DFT results

The band of the umbrella of SiH3 bonded to Si (one mode per cell) at the reacting site after the step Si2H6(g) → Si2H5* + H* (at two bonded surface atoms (bare Si and bare Si)) on otherwise H-saturated Si(110) surface (supercell cross-section 1.3 nm²) was studied in rev-vdW-DF2 (remark: not checked against measurements; the product may have lower forms), where its infrared intensity (per cell, field normal to the surface) equals 30 km/mol.
Within RPBE//r2SCAN+rVV10, the reaction GeH4(g) → GeH3* + H* (dissociative adsorption) at the two atoms of one dimer (bare Si and bare Si) on clean Si0.75Ge0.25(001)-(2×1) strained to Si (−1.0%) (periodic surface cell, 2.36 nm²) (remark: r2SCAN+rVV10 missed its lab check on barriers; one random arrangement of the alloy) is found to have an activation barrier (from the adsorbed state) of 0.39 eV, a transition-state energy (relative to the separated reactants) of 0.40 eV and a reverse barrier of 2.12 eV.